Simulation summary

* free pair of neutral krypton and hafnium atoms, spin-polarized (unrestricted), lowest state found: scalar-relativistic r²SCAN mean-square total spin ⟨S²⟩ at a distance of 2.4 Å 2.22, mean-square total spin ⟨S²⟩ at a distance of 2.6 Å 2.10, mean-square total spin ⟨S²⟩ at a distance of 2.8 Å 2.11, mean-square total spin ⟨S²⟩ at a distance of 3 Å 2.11, mean-square total spin ⟨S²⟩ at a distance of 3.25 Å 2.12, mean-square total spin ⟨S²⟩ at a distance of 3.5 Å 2.12